## BeO (P42/mnm)
r²SCAN+rVV10 results
theoretical E_g^dir: 8.006 eV
observed: BeO (P63mc): band gap 10.4 eV

## CrHfC (P3m1, #156)
PBEsol+SOC results
density of states within about 0.2 eV of the Fermi energy: 0.938 states/eV per atom
max. atomic spin moment m_s: 1.000 Bohr magnetons
largest single-atom μ_orb (magnitude): 0.009 Bohr magnetons

## In3AlSb4 (Pm)
optB88-vdW results
average volume per atom: 35.2 Å³/atom

## SnMoO2 (C2/m, #12)
DFT-HSE06 results
theoretical bandgap: 0.00 eV

## Ni2Nb (Immm, #71)
SOGGA results
theoretical bandgap: 0.00 eV

## Na6OPo2 (P-3m1, #164)
DFT-PBEsol results
conduction-band effective mass: 0.11 mₑ

## Sn2Cd2SeTe3 (R3m, #160)
MS-PBEl results
remark: doubtful: it includes the strain energy of another functional's geometry
ΔH_f: -0.29 eV per atom

## In6Au2AgNi3 (R-3, #148), biaxially strained by +1.5% in the (0001) plane
DFT-PBEsol results
remark: without LO-TO splitting
top zone-centre optical mode: 235 1/cm

## Zr3S2Se3Te (P3m1)
r²SCAN+rVV10 results
C33: 36.93 GPa
C44: 10.52 GPa
Poisson's ratio (Voigt–Reuss–Hill average): 0.224

## Hg2BeSe2Te (Imm2, #44)
CAM-B3LYP results
theoretical bandgap: 3.17 eV

## Pt2PdSb2 (R-3m, #166), ε_[1-100] = +1%, uniaxial
DFT-PBEsol results
density of states within about 0.2 eV of the Fermi energy: 0.367 states/eV per atom
E_strained − E_unstrained: 0.351 meV per atom
tension-positive uniaxial stress: 0.569 GPa

## AlP (P42/mnm), +1.5% biaxial strain in the (100) plane, other dimensions held
DFT-PBEsol results
E_strained − E_unstrained: 5.507 meV per atom
mean in-plane stress σ_∥ (positive = tensile): 2.703 GPa

## Pb2CuNi (P-3m1, #164)
GAM results
lowest zone-centre optic mode frequency (negative when imaginary): 71.14 1/cm

## CoRuVSi3 (R3m, #160), biaxially strained by -2% in the (0001) plane
N12 results
density of states within about 0.2 eV of the Fermi energy: 0.611 states/eV per atom
E_strained − E_unstrained: 9.498 meV per atom
mean in-plane stress σ_∥ (positive = tensile): -5.759 GPa

## AgScSSe (Cm, #8), biaxially strained by -3% in the (010) plane
DFT-r2SCAN results
theoretical bandgap: 1.06 eV

## Sn3Si4 (R-3m)
DFT-HSE06 results
remark: doubtful: it includes the strain energy of another functional's geometry
ΔH_f: 0.15 eV per atom